First-principles data

crystal; system; method; remark; P–H–Mg bond angle [deg]
zincblende GaP; Mg substitutional on Ga neighboring a H interstitial, charge 0, Cs symmetry, atom: the defect's H, with 1 P and 1 Mg as neighbours; r2SCAN meta-GGA; the cell may be too small; 151